Calculated properties

DFT-r2SCAN gives a single H atom inserted into amorphous Ru37Ta37N26 (mean over configurations, highest saddle point along the easiest infinite (percolating) pathway) (remark: a learned potential made the glass) a distance from H to the nearest host atom of 1.68 Å and a coordination number of H of 3.